Calculated properties

the gas-phase reaction ZnEt2(NCMe) → ZnEt2 + MeCN, NCMe: acetonitrile / PBE0-D3(BJ) (remark: a ligand is only loosely held) / Zn-N distance to the leaving ligand in the reactant 2.587 Å / total Wiberg-Mayer bond order to the leaving ligand 0.04 / Bader charge on the leaving ligand in the reactant 0.03 e / electronic dissociation energy to unrelaxed fragments 26 kJ/mol
gas-phase reaction ZnCl(NiPr2) → ZnCl + NiPr2 / PBE0-D3(BJ) / Zn-N distance to the leaving ligand in the reactant 1.802 Å / total Wiberg-Mayer bond order to the leaving ligand 0.55 / relaxed force constant of the bond that breaks 350 N/m / Bader charge on the leaving ligand in the reactant -0.48 e / electronic dissociation energy to unrelaxed fragments 297 kJ/mol
the gas-phase reaction Zn(NHtBu)2 → Zn(NHtBu) + NHtBu / PBE0-D3(BJ) / Zn-N distance to the leaving ligand in the reactant 1.796 Å / total Wiberg-Mayer bond order to the leaving ligand 0.56 / relaxed force constant of the bond that breaks 326 N/m / Bader charge on the leaving ligand in the reactant -0.53 e / electronic dissociation energy to unrelaxed fragments 336 kJ/mol
gas-phase reaction Zn(NEt2)2 → Zn(NEt2) + NEt2 / PBE0-D3(BJ) / Zn-N distance to the leaving ligand in the reactant 1.801 Å / total Wiberg-Mayer bond order to the leaving ligand 0.53 / relaxed force constant of the bond that breaks 347 N/m / Bader charge on the leaving ligand in the reactant -0.53 e / electronic dissociation energy to unrelaxed fragments 305 kJ/mol
gas-phase reaction ZnCl2(NMe3) → ZnCl2 + NMe3 / PBE0-D3(BJ) / Zn-N distance to the leaving ligand in the reactant 2.111 Å / total Wiberg-Mayer bond order to the leaving ligand 0.18 / relaxed force constant of the bond that breaks 87 N/m / Bader charge on the leaving ligand in the reactant 0.14 e / electronic dissociation energy to unrelaxed fragments 144 kJ/mol
gas-phase reaction ZnCl(hmds) → ZnCl + hmds, hmds: bis(trimethylsilyl)amido / PBE0-D3(BJ) / Zn-N distance to the leaving ligand in the reactant 1.807 Å / total Wiberg-Mayer bond order to the leaving ligand 0.49 / relaxed force constant of the bond that breaks 333 N/m / Bader charge on the leaving ligand in the reactant -0.50 e / electronic dissociation energy to unrelaxed fragments 382 kJ/mol
the gas-phase reaction ZnCl2(NCMe) → ZnCl2 + MeCN, NCMe: acetonitrile / PBE0-D3(BJ) / Zn-N distance to the leaving ligand in the reactant 2.105 Å / total Wiberg-Mayer bond order to the leaving ligand 0.15 / relaxed force constant of the bond that breaks 59 N/m / Bader charge on the leaving ligand in the reactant 0.09 e / electronic dissociation energy to unrelaxed fragments 88 kJ/mol